DFT-HSE06 predicts that Sn3Si2Ge [Imm2] has a volume per atom of 27.5 Å³/atom.